{"formula": "elementary step Si3H8* → SiH3SiHSiH3* + H* on the Si termination of tetragonal MoSi2(112) at 6.5 nm⁻² Br precoverage", "case": "1.24 nm² cell", "xc": "r2SCAN+rVV10//rev-vdW-DF2", "remark": "not checked against measurements; the surface itself rearranges; the layer rearranges into a higher form than its reference, and a lower one may exist; the layer has a lower arrangement that the search missed", "reaction energy with each species adsorbed separately [eV]": -0.12}
{"formula": "a Si vacancy near the interface of SiO2 on Si(111)", "case": "4.9 Å into the Si from interface 1, at a site bonded to 4 Si", "xc": "HSE", "remark": "one site in one model; a nearby site is lower; a lower state of another sort isn't counted; this method missed its lab check", "vertical (Franck–Condon) transition level from charge state 0 to -1, above E_V of Si [eV]": 1.01, "Franck-Condon shift in the final state of the 0 → -1 charge transition [eV]": 0.20, "vertical (Franck–Condon) transition level from charge state -1 to 0, above E_V of Si [eV]": 0.64, "Franck-Condon shift in the final state of the -1 → 0 charge transition [eV]": 0.17, "mass-weighted displacement ΔQ between charge states 0 and -1 [amu^½ Å]": 2.6}
{"formula": "HfZrO4", "sg": "Pc", "case": "substitutional aluminum impurity at the zirconium site paired with a substitutional tantalum impurity at the hafnium site, an ordered alloy, in its lowest form at each charge", "xc": "DD-r2SCAN", "remark": "its two charges lie on unlike sites or axes; not checked against measurements", "acceptor ionization energy (1-/0) [eV]": 5.27, "rate of change with pressure of E_T − E_V for the (0/-1) level [meV/GPa]": 10, "pressure coefficient of the depth of the (0/-1) charge transition level below the conduction band edge [meV/GPa]": 3}
{"formula": "diamond-cubic Ge", "sg": "Fd-3m", "case": "substitutional aluminum atom paired with a substitutional nitrogen atom, at the measured lattice, charge -1, spin 1/2, about Cs symmetry, nucleus: Ge with 4 Ge at 2.45 Å, 4.05 Å from the atom with the most spin, mean of 2 alike", "xc": "r2SCAN on HSE06 geometries", "remark": "this charge is never the stable one", "Voronoi atomic spin population ρ [electrons]": 0.035}
{"formula": "tetragonal Ru2Al3", "sg": "I4/mmm", "case": "substitutional scandium impurity at the aluminum site, the lowest of the inequivalent sites", "xc": "PBEsol on r2SCAN geometries", "remark": "not checked against measurements", "solution energy of Sc relative to bulk Sc and bulk Al [eV]": 0.04}
{"formula": "V_O–2H complex near the a-HfO2/a-SiO2 interface in model 2", "case": "0.3 Å into the amorphous HfO2 from interface 1", "xc": "HSE", "remark": "one site in one model; the passivant doesn't stay bonded at the defect; this method missed its lab check", "Fermi-contact term A_iso for Hf-177, atom of highest spin density, q = +3 [MHz]": 141.9}
{"formula": "oxidation of the Si–Ge bond in the SiGe cluster model Si(OH)3-Ge(SiH3)3 by HO2⁻ in water", "case": "3 further explicit waters, etchant at 1 mol/L, multistep oxidation", "xc": "ωB97M-V/C-PCM//B3LYP-D4", "remark": "this method missed its lab check; the change with temperature is unreliable; another path, with a much lower barrier, may be taken instead; ωB97M-V's barriers for Ge and SiGe are far above those from measured etch rates", "common logarithm of the transition-state theory (TST) rate per bond per second in 1 molar etchant at 80 °C": 5.0}
{"formula": "Si(OH)3-SiH2SiH3(aq)", "case": "before any attack on the bond shown by the dash", "xc": "ωB97M-V/SMD//B3LYP-D4", "Si(central)–Si(leaving) Wiberg index": 0.89, "central Si atomic charge (IAO) [e]": 1.58, "charge of the departing Si atom in the intrinsic atomic orbital basis [e]": 0.10, "HOMO eigenvalue [eV]": -9.724, "energy of the lowest unoccupied molecular orbital (which may be diffuse) [eV]": 0.733}
{"formula": "an O vacancy with 2 N in place of 2 O beside it near the interface of amorphous Al2O3 on amorphous InGaZnO4", "case": "0.6 Å into the amorphous Al2O3 from interface 1", "xc": "HISS", "remark": "one site in one model; shallow levels aren't counted; involves a charge at which two N have bonded as N2 or its anion; includes a wider rearrangement of the stack", "most stable defect charge state with the Fermi energy at the amorphous InGaZnO4 valence-band edge [e]": 6}
{"formula": "reaction Mo(CH2CHCH2)Cp(CO)2* → MoCp(CO)2* + CH2CHCH2* on Mo(110) precovered with 4.6 NH per nm²", "case": "1.75 nm² cell", "xc": "harmonic transition-state theory on r2SCAN+rVV10//rev-vdW-DF2", "remark": "the same calculation in rev-vdW-DF2 missed its lab check on clean surfaces' barriers; the barrier may be too high, as the path starts above the reactants' lowest state; the saddle has no imaginary mode on a rigid slab; may be too fast, as any rise to the separated fragments isn't counted", "log10(k_1/s⁻¹), forward step, T = 200 °C": 6.3, "log10(k_1/s⁻¹), forward step, T = 300 °C": 7.4, "log10(k_1/s⁻¹), forward step, T = 400 °C": 8.1, "log10 of the probability of reaction per impinging gas molecule at 300 °C, provided the layer does not block it": 0.0}
{"formula": "α-cristobalite SiO2(101) slab bearing 4.9 single silanols (≡Si-OH) per square nanometer of surface", "case": "band of the bend of OH bonded to Si (one mode per cell) at the reacting site before the step Hf-O-H* + SiH(NMe2)3 → Hf-O-SiH(NMe2)2* + HNMe2 (earlier: HfCl4 binds at O-H and loses Cl as HCl, then H2O replaces the grafted group's Cl with OH, releasing HCl (three times)), 1.6 nm² cell", "xc": "rev-vdW-DF2", "remark": "not checked against measurements", "infrared intensity I_⊥ (per cell, field perpendicular to the surface plane) [km/mol]": 25}
{"formula": "amorphous In-Ga-Zn oxide (In:Ga:Zn = 4:1:1)", "case": "mean spectrum of 8 random O atoms, defect-free, quenched sample 7, 1 eV broadening, energy scale calibrated to ZnO's measured peak", "xc": "LAK with a full core hole on r2SCAN geometries", "remark": "such values missed their lab check; a learned potential made the glass", "O K-edge onset energy (σ = 0.25 Mb) [eV]": 531.55, "E_centroid (O K-edge XAS, 528–548 eV) [eV]": 538.26, "energy of the 1st of 2 peaks in the oxygen K-edge X-ray absorption spectrum [eV]": 533.7, "hν at the 2nd of 2 O K-edge absorption maxima [eV]": 536.5}
{"formula": "InAlP2 (P-4m2) with Cd on 6.25% of the Al sites (6.8×10²⁰ cm⁻³)", "case": "ordered alloy, periodic array of neutral dopants, at the undoped r2SCAN lattice, no spin-orbit coupling", "xc": "TASK on r2SCAN geometries", "remark": "the same calculation in HSE06 missed its lab check; the band edge that is followed isn't the host's outermost in this method", "calculated change in E_g on adding as many holes to the undoped host in jellium [eV]": 0.032}
{"formula": "hexagonal VN", "sg": "P-6m2", "case": "lithium diffusing by the vacancy mechanism, on V's site, paired with a vacancy of V", "xc": "PBEsol on r2SCAN geometries", "remark": "the same calculation in r2SCAN missed its lab check; a structure wasn't relaxed in its final electronic state", "diffusion activation energy at constant vacancy concentration [eV]": 1.75}
{"formula": "the transition state of the gas-phase ligand exchange SiH(OCH3)3 + BH3 → SiH2(OCH3)2 + BH2OCH3", "case": "singlet path", "xc": "ωB97X-D3(BJ)", "magnitude of the imaginary wavenumber [1/cm]": 132, "Si–B bond length (additional bond between the reactants) [Å]": 2.37, "Mayer bond order (MBO) of the additional Si–B bond linking the reactants": 0.22, "Hirshfeld charge of the first reactant fragment [e]": 0.12}
{"formula": "amorphous Ga-Zn oxide (Ga:Zn = 1:5)", "case": "O atom (neighbours Ga at 1.81 Å (which has 4 O), Zn at 1.90 Å (4 O), Zn at 1.92 Å (4 O)), defect-free, quenched sample 6, 1 eV broadening, energy scale calibrated to ZnO's measured peak", "xc": "r2SCAN with half a core hole", "remark": "not checked against measurements; a learned potential made the glass", "absolute height of the 1st of 2 peaks in the oxygen K-edge absorption spectrum [Mb]": 1.39, "absolute height of the 2nd of 2 peaks in the oxygen K-edge absorption spectrum [Mb]": 0.50}